Calculated properties

Crystal	Functional	Cu-O bond length to the leaving ligand in the reactant [angstrom]	Cumulative Wiberg-Mayer bond order of the leaving ligand to the remaining fragment	Relaxed bond force constant k_relaxed for the bond that dissociates [N/m]	net Bader charge on the leaving group in the reactant [e]	Electronic bond dissociation energy without fragment relaxation [kJ/mol]
gas-phase reaction Cu(OMe) → Cu + OMe	PBE0-D3(BJ)	1.766	0.69	297	-0.56	233